formula & space group & theory & volume per atom [Å^3/atom] \\
\hline
orthorhombic La₂YSe₄ & Cmcm & r2SCAN+rVV10 & 28.9 \\
orthorhombic CdBeTe₂ & Pmc2₁ & r2SCAN+rVV10 & 28.0 \\
C17H14BrFO2S & P-1 & r2SCAN+rVV10 & 10.0 \\
triclinic Mn₂Ti₃V(PO₄)₆ & P1 & r2SCAN+U & 12.4 \\